Computed values

Crystal & Space group & Method & Result \\
\hline
monoclinic Li$_{2}$CrO$_{3}$ & C2/m, No. 12 & r2SCAN+U & fraction of the positive contribution to thermal expansion canceled by modes with negative Grüneisen parameters at room temperature (r2SCAN+U) 0.00 % \\
monoclinic Er$_{2}$Mo$_{2}$O$_{7}$ & P2$_{1}$, No. 4 & r2SCAN+U & fraction of the positive contribution to thermal expansion canceled by modes with negative Grüneisen parameters at room temperature (r2SCAN+U) 0.00 %; average linear thermal expansion coefficient at room temperature from r2SCAN+U in the full quasi-harmonic approximation 5.9 ppm/°C \\
double perovskite La$_{2}$MnTiO$_{6}$ & - & r2SCAN+U & fraction of the positive contribution to thermal expansion canceled by modes with negative Grüneisen parameters at room temperature (r2SCAN+U) 0.00 %; average linear thermal expansion coefficient at room temperature from r2SCAN+U in the full quasi-harmonic approximation 8.8 ppm/°C \\
triclinic Zn$_{5}$Be$_{4}$Fe$_{3}$Si$_{6}$O$_{24}$ & P1, No. 1 & r2SCAN+U & fraction of the positive contribution to thermal expansion canceled by modes with negative Grüneisen parameters at room temperature (r2SCAN+U) 7 %; average linear thermal expansion coefficient at room temperature from r2SCAN+U in the full quasi-harmonic approximation 4.4 ppm/°C; r2SCAN+U thermoelastic relaxation strength Δ at room temperature 2.46 parts per thousand \\